A 2D form of tungsten disulfide (+2% biaxial strain in its plane) was studied in HSE06, where its CBM depth below vacuum equals 4.19 eV.

Within GGA-PBE, a sheet of W3MoS8 (+2% uniaxial strain in its plane, at right angles to a shortest lattice vector) is found to have a CBM depth below vacuum of 3.87 eV.

A 2D form of TlTeCl was studied in GGA-PBE, where its CBM depth below vacuum equals 5.44 eV.

A 2D form of ordered Hf0.6Zr0.4S2 (+1.5% uniaxial strain along a shortest lattice vector) was studied in r²SCAN, where its CBM depth below vacuum equals 5.14 eV.

Within GGA-PBEsol, a 2D form of molybdenum disulphide (+1% biaxial strain in its plane) is found to have a CBM depth below vacuum of 4.34 eV.

A 2D form of Ge2CO2 (+1.5% biaxial strain in its plane) was studied in PBE+D3, where its CBM depth below vacuum equals 6.21 eV.

A 2D form of indium monosulfide (+0.5% biaxial strain in its plane) was studied in HSE06@PBE, where its CBM depth below vacuum equals 3.47 eV.

A 2D form of SbAsSeTe2 was studied in GGA-PBEsol, where its CBM depth below vacuum equals 4.18 eV.

Within LDA, a 2D form of ordered GaSe0.25S0.75 (+1.6% uniaxial strain in its plane, at right angles to a shortest lattice vector) (remark: doubtful) is found to have a CBM depth below vacuum of 4.12 eV.

Within LDA, a 2D form of indium(I) iodide is found to have a CBM depth below vacuum of 3.00 eV.

Within HSE06@PBE, a 2D form of BiSbTe3 is found to have a CBM depth below vacuum of 4.07 eV.

A 2D form of manganese iodide (-2% uniaxial strain along a shortest lattice vector) was studied in GGA-PBEsol, where its CBM depth below vacuum equals 4.22 eV.

A 2D form of Bi2SeTe2 was studied in GGA-PBE, where its CBM depth below vacuum equals 4.64 eV.

Within HSE06@PBE, a 2D form of ordered MoS0.5Se1.5 (-3% uniaxial strain along a shortest lattice vector) (remark: doubtful) is found to have a CBM depth below vacuum of 3.27 eV.

Within HSE06, a 2D form of MoSeTe (+1.5% biaxial strain in its plane) (remark: doubtful) is found to have a CBM depth below vacuum of 4.33 eV.

A 2D form of GaAl2In3Se6 (on the lattice of In3Al2GaS6) was studied in LDA (remark: doubtful), where its CBM depth below vacuum equals 4.36 eV.

Within GGA-PBEsol, a sheet of SnGeSb4Te8 (remark: doubtful) is found to have a CBM depth below vacuum of 4.74 eV.

A 2D form of cobalt(II) chloride (+1% uniaxial strain in its plane, at right angles to a shortest lattice vector) was studied in HSEsol, where its CBM depth below vacuum equals 4.19 eV.

A sheet of BiSb3Se4Te2 (-0.8% biaxial strain in its plane) was studied in GGA-PBE, where its CBM depth below vacuum equals 4.69 eV.

A sheet of HfSe2 was studied in GGA-PBEsol, where its CBM depth below vacuum equals 5.03 eV.

A 2D form of MnCdCl4 (+1.2% biaxial strain in its plane) was studied in GGA-PBEsol, where its CBM depth below vacuum equals 4.40 eV.

A sheet of Sn4N4Cl3Br (on the lattice of Ti4N4Cl3Br) was studied in HSE06 (remark: doubtful), where its CBM depth below vacuum equals 3.89 eV.

Within PBE0@PBE, a 2D form of lead(II) oxide is found to have a CBM depth below vacuum of 1.54 eV.

Within GGA-PBE, a sheet of Ge2S3Se (remark: doubtful) is found to have a CBM depth below vacuum of 5.67 eV.

A sheet of HfS2 (+1.5% biaxial strain in its plane) was studied in GGA-PBEsol, where its CBM depth below vacuum equals 5.08 eV.

A sheet of ZrSSe was studied in HSE03 (remark: doubtful), where its CBM depth below vacuum equals 4.97 eV.

A 2D form of gallium(II) sulfide was studied in GGA-PBE, where its CBM depth below vacuum equals 4.07 eV.

A 2D form of manganese chloride was studied in GGA-PBEsol (remark: not the ground state), where its CBM depth below vacuum equals 4.59 eV.

Within revTPSS, a 2D form of ordered W0.5Mo0.5Se2 is found to have a CBM depth below vacuum of 3.70 eV.

Within LAK, a 2D form of HgGeBr5Cl (remark: doubtful) is found to have a CBM depth below vacuum of 5.14 eV.

Within GGA-PBEsol, a sheet of ZrPtS4 (+2% uniaxial strain in its plane, at right angles to a shortest lattice vector, other dimensions held) is found to have a CBM depth below vacuum of 5.23 eV.

A 2D form of gallium selenide was studied in GGA-PBE, where its CBM depth below vacuum equals 3.99 eV.